First-principles data

GaAl2B2As5 in R3m was studied in PBE0-1/3, where its theoretical smallest direct gap equals 2.352 eV.

Al2 C2 Ca1 in P3̄m1 (-2.4% equibiaxial strain in (0001)) was studied in PBEsol, where its theoretical smallest direct gap equals 1.873 eV.

Within r²SCAN0, ordered Sr₀.₅Ca₁.₅SnO₄ in Pm is found to have a theoretical smallest direct gap of 5.699 eV.

Within evGW0@r²SCAN, B1 Ba1 O3 in P1 (under 1.5 GPa) is found to have a theoretical smallest direct gap of 6.519 eV.

As3 B4 Ga1 P1 Sb1 in P1 (uniaxially strained by -1.6% along [100]) was studied in HSE06, where its theoretical smallest direct gap equals 2.542 eV.

Within HSE06, InGa2As3 in I-4m2 is found to have a theoretical smallest direct gap of 0.822 eV.

Within HISS+SOC, cadmium germanium phosphide in P4̄m2 is found to have a theoretical smallest direct gap of 0.780 eV. Experiment gives CdGeP2 (I-42d) a band gap of 1.8 eV.

sodium lanthanum oxide in R3m was studied in HSE06, where its theoretical smallest direct gap equals 5.450 eV.